r2SCAN predicts that N migration by the interstitial mechanism in Ti5Si3 [P63/mcm] (remark: not checked against measurements) has a migration energy Em along [001] excluding zero-point energy of 3.15 eV and a ZPE-corrected diffusion barrier along [001] of 3.14 eV.